An O atom (neighbours Ga at 1.96 Å (which has 5 O), In at 2.11 Å (5 O), In at 2.19 Å (5 O); 2.8 Å from the defect) at an O vacancy holding one H (charge +1; as H on metal; the missing O was bonded to 2 In and 1 Ga; nearest metals Ga at 1.9 Å, In at 2.1 Å, In at 2.4 Å, Ga at 3.0 Å and In at 3.1 Å) in amorphous ternary oxide containing indium and gallium in a mole ratio of 2 to 1 was studied in r²SCAN (remark: not checked against measurements; a learned potential made the glass; without the cell's charged background, about 0.2 eV higher per unit of positive charge; with the core hole its sign may differ), where its initial-state O 1s binding energy relative to the average for oxygen in the defect-free film equals -0.16 eV and its O 1s binding energy shift in the initial-state approximation, relative to the same atom without the defect equals 0.39 eV.

An O atom (bonded to 4 Zn; to 5 Zn without the defect; 2.60 Å from the defect) at an O vacancy holding one H (charge +1; as H on metal; the missing O was bonded to 1 Ga and 2 Zn; nearest metals Zn at 1.7 Å, Zn at 1.9 Å, Ga at 2.4 Å, Zn at 2.8 Å and Zn at 2.8 Å) in amorphous Ga-Zn oxide (Ga:Zn = 1:5) was studied in r²SCAN (remark: not checked against measurements; a learned potential made the glass; without the cell's charged background, about 0.2 eV higher per unit of positive charge; with the core hole its sign may differ), where its initial-state O 1s binding energy relative to the average for oxygen in the defect-free film equals 0.38 eV and its O 1s binding energy shift in the initial-state approximation, relative to the same atom without the defect equals 0.20 eV.

An O atom (neighbours Ga at 1.84 Å (which has 4 O), Ga at 1.89 Å (3 O), In at 2.48 Å (6 O); 2.78 Å from the defect) at interstitial H (charge -1; as H on metal; nearest metals Ga at 1.6 Å, Ga at 2.9 Å, In at 3.4 Å, In at 3.4 Å and Ga at 3.5 Å) in amorphous ternary oxide containing indium and gallium in a mole ratio of 1 to 5 was studied in r²SCAN (remark: not checked against measurements; a learned potential made the glass; usually not the lowest form at this charge; without the cell's charged background, about 0.2 eV higher per unit of positive charge; with the core hole its sign may differ), where its initial-state O 1s binding energy relative to the average for oxygen in the defect-free film equals -0.07 eV and its O 1s binding energy shift in the initial-state approximation, relative to the same atom without the defect equals -0.27 eV.

An O atom (bonded to 2 Ga and 1 Zn; 3.99 Å from the defect) at an O vacancy with one H 2.6 Å away (charge -1; as H on metal; the missing O was bonded to 1 In and 2 Ga; the metals nearest to the vacant site are Ga at 1.4 Å, In at 1.9 Å, Ga at 2.1 Å, Zn at 3.1 Å and Ga at 3.4 Å) in amorphous oxide with a metal composition of In:Ga:Zn = 1:4:1 was studied in r²SCAN (remark: not checked against measurements; a learned potential made the glass; metals trap two of the electrons, and in HSE06 such forms are almost never as stable as charge +1; without the cell's charged background, about 0.2 eV higher per unit of positive charge; with the core hole its sign may differ), where its initial-state O 1s binding energy relative to the average for oxygen in the defect-free film equals -0.03 eV and its O 1s binding energy shift in the initial-state approximation, relative to the same atom without the defect equals -0.07 eV.

An O atom (bonded to 2 In, 1 Ga and 1 Zn; 3.35 Å from the defect) at an O vacancy holding one H (charge -1; as H on metal; the missing O was bonded to 1 In, 1 Ga and 2 Zn; nearest metals Zn at 1.3 Å, Ga at 1.9 Å, Zn at 1.9 Å, In at 2.6 Å and Ga at 3.2 Å) in amorphous InGaZnO4 (cooled at 3 K/ps) was studied in r²SCAN (remark: not checked against measurements; a learned potential made the glass; it may ionize in a larger cell; metals trap two of the electrons, and in HSE06 such forms are almost never as stable as charge +1; without the cell's charged background, about 0.2 eV higher per unit of positive charge; with the core hole its sign may differ), where its initial-state O 1s binding energy relative to the average for oxygen in the defect-free film equals -0.20 eV and its O 1s binding energy shift in the initial-state approximation, relative to the same atom without the defect equals -0.24 eV.

An O atom (neighbours Ga at 1.84 Å (which has 4 O), Ga at 1.86 Å (4 O), Ga at 1.98 Å (3 O); 2.16 Å from the defect) at an O vacancy (charge 0; the missing O was bonded to 3 Ga; nearest metals Ga at 1.4 Å, Ga at 1.6 Å, Ga at 2.3 Å, Ga at 3.1 Å and Ga at 3.6 Å) in amorphous Ga2O3 was studied in r²SCAN (remark: not checked against measurements; a learned potential made the glass; with the core hole its sign may differ), where its initial-state O 1s binding energy relative to the average for oxygen in the defect-free film equals 0.86 eV and its O 1s binding energy shift in the initial-state approximation, relative to the same atom without the defect equals 0.73 eV.

An O atom (bonded to 4 In; 2.79 Å from the defect) at an O vacancy with one H 2.5 Å away (charge -1; as H on metal; the missing O was bonded to 3 In; the metals nearest to the vacant site are In at 1.7 Å, In at 2.0 Å, In at 2.5 Å, In at 3.3 Å and In at 4.0 Å) in In2O3 (amorphous) was studied in r²SCAN (remark: not checked against measurements; a learned potential made the glass; it may ionize in a larger cell; metals trap two of the electrons, and in HSE06 such forms are almost never as stable as charge +1; without the cell's charged background, about 0.2 eV higher per unit of positive charge; with the core hole its sign may differ), where its initial-state O 1s binding energy relative to the average for oxygen in the defect-free film equals -0.10 eV and its O 1s binding energy shift in the initial-state approximation, relative to the same atom without the defect equals 0.04 eV.

An O atom (neighbours Ga at 1.92 Å (which has 5 O), In at 2.08 Å (4 O), Zn at 2.09 Å (5 O), In at 2.22 Å (6 O)) in amorphous oxide with a metal composition of In:Ga:Zn = 3:1:1 (melt-quench model no. 8, without defects) was studied in r²SCAN (remark: not checked against measurements; a learned potential made the glass), where its initial-state O 1s binding energy relative to the average for oxygen in the defect-free film equals 0.53 eV.